DFT results

## MgZn<sub>5</sub>S<sub>5</sub>Se [Pm, #6], gold on the zinc site (site 3 of 5), 1-in-20 replacement
DFT (r2SCAN) results
lattice constant a: 6.678 Å
b-axis length: 3.909 Å
unit-cell edge length c: 9.514 Å
mean distance between the dopant and its 4 nearest neighbours: 2.475 Å
atomic volume change ΔΩ/Ω<sub>0</sub>: 0.550 %

## Ag5Cu4 [I4/mmm], Ni substituting for Cu (8-fold site), 12.5% Ni
DFT (PBEsol) results
N(E) within ~0.4 eV of E<sub>F</sub>: 0.334 states/eV per atom

## ZrNi2Si2 [P4/nmm], (100) surface, 3.8 Å film
hybrid DFT (HSE06) results
work function φ: 4.4 eV

## NiCu<sub>8</sub>(001) slab [I4/mmm, #139], thickness t = 3.6 Å
N12 results
work function φ: 4.4 eV

## Cd<sub>3</sub>Hg<sub>2</sub>ZnS<sub>6</sub> [P3m1, #156]
r2SCAN+D3(BJ) results
calculated largest eigenvalue gap in the neighborhood of the Fermi level: 0.721 eV
calculated energy gap between occupied and unoccupied states: 0.721 eV

## Mo3MnAl2C2 [P3m1], (11-20) surface, 4.4 Å film
HISS results
N(E) within ~0.2 eV of E<sub>F</sub>: 0.239 states/eV per atom
electron spin polarization in an energy window around E<sub>F</sub>: 16.13 %
max. atomic spin moment m<sub>s</sub>: 3.541 μB

## PtSnNb2S8, neutral Pt-on-Nb antisite (site 2 of 2) in a sheet, 36-atom cell
DFT (PBEsol) results
work function φ: 5.8 eV

## AgCu<sub>4</sub> [C2/m, #12]
HISS results
N(E) within ~0.4 eV of E<sub>F</sub>: 0.196 states/eV per atom